Calculated properties

[LAK on r2SCAN geometries] In2O3 (amorphous), In atom (bonded to 6 O; 3.94 Å from the defect) at an O vacancy (charge +2; the missing O was bonded to 3 In; nearest metals In at 2.2 Å, In at 2.4 Å, In at 2.6 Å, In at 3.0 Å and In at 3.4 Å) (remark: such values missed their lab check, which had only other elements; a learned potential made the glass): C_Q(¹¹⁵In) = -189 MHz
[optB88-vdW//rev-vdW-DF2] SiCl4* on O-precovered Ni-terminated δ-Ni2Si(100) (cell axes ordered b < a < c, 7.6 O per nm²), 1.05 nm² of surface per periodic cell (remark: the same calculation in rev-vdW-DF2 missed its lab check on clean surfaces; the surface itself rearranges; the layer rearranges into a lower form than its reference; may include a further rebuilding of the surface): Ead (negative = bound) = -0.79 eV, change in adsorption energy relative to the clean surface (positive = weaker binding) = 0.19 eV
[r2SCAN] amorphous phase of In-Ga-Zn-O with 1:4:1 cation stoichiometry, H atom (of a hydroxyl; nearest O at 0.984 and 1.99 Å; its O has Ga at 1.90 Å (which has 4 O), Ga at 2.05 Å (5 O)) at interstitial H (charge +1; as a hydroxyl; nearest metals Ga at 2.4 Å, Ga at 2.4 Å, Ga at 2.8 Å, Zn at 3.0 Å and Ga at 3.1 Å) (remark: such values missed their lab check, which had only other elements; a learned potential made the glass): ²H QCC (C_Q) = 0.237 MHz, ηQ = 0.07
[LAK on r2SCAN geometries] amorphous phase of In-Ga-Zn-O with 4:1:1 cation stoichiometry, Zn atom (bonded to 4 O; 2.33 Å from the defect) at interstitial H (charge +1; as a hydroxyl; nearest metals Zn at 2.3 Å, Ga at 2.5 Å, In at 2.6 Å, In at 3.4 Å and In at 3.4 Å) (remark: such values missed their lab check; a learned potential made the glass; includes a lasting rearrangement of the glass): ⁶⁷Zn quadrupole coupling C_Q (eQV_zz/h) = 30.7 MHz
[HSE06 on r2SCAN geometries] amorphous Ga-Zn oxide (Ga:Zn = 1:2), Zn atom (neighbours O at 1.93, 2.18 and 2.36 Å; H at 1.53 Å; nearest metal Zn at 2.83 Å; 1.53 Å from the defect) at an O vacancy holding two H (charge 0; as two H on metals; the missing O was bonded to 1 Ga and 3 Zn; nearest metals Ga at 1.8 Å, Zn at 2.1 Å, Zn at 2.2 Å, Zn at 3.1 Å and Zn at 3.2 Å) (remark: such values missed their lab check; a learned potential made the glass; includes a lasting rearrangement of the glass): ⁶⁷Zn quadrupole coupling C_Q (eQV_zz/h) = -54.7 MHz, ηQ = 0.75
[harmonic transition-state theory on r2SCAN+rVV10//rev-vdW-DF2] reaction Ir(C2H4)2(Cp)* → Ir(cyclo[CCHCHCHCH])(C2H4)2* + H* on Ir(111) precovered with 3.7 NH per nm², 1.61 nm² of surface per periodic cell (remark: the same calculation in rev-vdW-DF2 missed its lab check on clean surfaces' barriers; the layer has a lower arrangement that the search missed; the layer rearranges into a lower form than its reference; the search may have missed a lower arrangement of the layer; any barrier to entering the layer is left out; may be too fast, as any rise to the separated fragments isn't counted): log10 γ (reaction probability per gas-phase collision with the surface, no blocking by the layer, 300 °C) = 0.0
[optB88-vdW//rev-vdW-DF2] reaction 2 NiCp(NO)(g) + 3 Al(CH3)3(g) + 21/2 H2(g) → Ni2Al3(s) + 2 CpH(g) + 9 CH4(g) + 2 NH3(g) + 2 H2O(g) (remark: this method missed its lab check, putting depositions too far uphill): reaction energy (electronic) = -15.01 eV, reaction Gibbs energy at 200 °C with all gaseous species at partial pressures of 1 bar = -12.41 eV, reaction Gibbs energy at 300 °C with all gaseous species at partial pressures of 1 bar = -12.24 eV, reaction Gibbs energy at 400 °C with all gaseous species at partial pressures of 1 bar = -12.03 eV
[rev-vdW-DF2] solid Ti2(thd)2(OiPr)6, molecular crystal, space group P-1, 1 formula unit per primitive cell, hypothetical packing copied from the Hf analogue, an ordered model of a disordered crystal: mean Ti-O bond length = 1.981 Å, mean bridged Ti···Ti interatomic distance = 3.251 Å, closest approach of hydrogen atoms in different molecules = 2.18 Å, closest intermolecular C···H contact = 2.96 Å, closest approach of carbon atoms in different molecules = 3.62 Å
[r2SCAN+rVV10] normal Si-N bond in the near-interface region of the Si3N4/Si(001) stack, 1.8 Å into the amorphous Si3N4 from interface 1, total charge 0, reaction: among the atoms of Si-N + H2O, a step that breaks Si-N and O-H and forms Si-O and N-H (remark: one path at one site in one model; not checked against measurements): reaction energy ΔEr (EFS − EIS) = -0.17 eV
[rev-vdW-DF2] reaction Rh(Me-amd)(CO)2* → Rh(CO)2* + Me-amd* on Rh(111) precovered with 11.4 Al per nm², 1.57 nm² cell, Me-amd: N,N'-dimethylacetamidinate (remark: this method missed its lab check on clean surfaces' barriers; the surface itself rearranges; the layer rearranges into a higher form than its reference, and a lower one may exist; an adsorbed state may be short-lived; it may split as it lands; the layer has a lower arrangement that the search missed; the search may have missed a lower arrangement of the layer; no saddle, as the path falls straight to the products; the top lies below the separated reactants or products): Ea along the proposed path (from the adsorbed reactant) = -0.08 eV
[RPBE on r2SCAN+rVV10 geometries] MFM capacitor at 0 V (ferroelectric: tetragonal P4mm KNbO3 (001), both electrodes: Au (001)), thickness 16 cation planes, terminated by NbO2 at the lower and KO at the upper interface, face-centered cubic gold strained to match the film, abrupt junctions, single domain, P spontaneously reversed to point to the top electrode (remark: not checked against measurements; sensitive to the k-mesh; a band edge is near the Fermi level in r2SCAN+rVV10, so carriers may spill into the film): Ez in the film (+z along the out-of-plane polarization) = 3.9 MV/cm
[PBEsol on HSE06 geometries] 4H-SiC (P63mc), N on C's site next to Ti on Si's site, 4H polytype, charge 0, spin 1/2, on the hexagonal site of C and the quasi-cubic site of Si, about Cs symmetry, nucleus: Ti with 3 C at 2.01 to 2.13 Å and 1 N at 2.11 Å, part of the defect and with the most spin (remark: transition-metal guests' couplings missed their lab check; the orbital term is left out, and may be large): A_dip(⁴⁷Ti) (A∥ = A_iso + 2A_dip) = 9.29 MHz